First-principles data

r2SCAN+rVV10 gives Au2Sb2Te [No. 36] a bulk modulus B0 of 74 GPa.
r2SCAN+rVV10 gives C5H8O5Zn [P21/c] a bulk modulus B0 of 26 GPa.